Calculated properties

According to optB88-vdW//rev-vdW-DF2, CHCHCHCHCHO(ads) → CHCCHCHCHO(ads) + H(ads) on the Mo(110) surface (remark: the same calculation in rev-vdW-DF2 missed its lab check) has an activation energy (Ea) relative to the adsorbed reactant state of 0.38 eV.

According to RPBE//rev-vdW-DF2, RuO(CH3)F3* → RuOF3* + CH3* on Ru(0001) (remark: further bonds break past the saddle) has an activation energy (Ea) relative to the adsorbed reactant state of 0.55 eV.